At the SCAN level, Co substituting for Cu in wurtzite-stannite Cu2ZnGeS4 (space group Pmn21) (25% Co) shows a total magnetization of the cell of 2 Bohr magnetons and a highest spin magnetic moment among all atomic sites of 1.832 Bohr magnetons.
At the r2SCAN+D4 level, substitutional antimony on the tellurium site (Sb_{Te}) (site 1 of 2) in Cd4HgS3Te2 (space group Cm) (1/6 substitution) (remark: doubtful) shows a total magnetization of the cell of 0.000 Bohr magnetons and a highest spin magnetic moment among all atomic sites of 0.000 Bohr magnetons.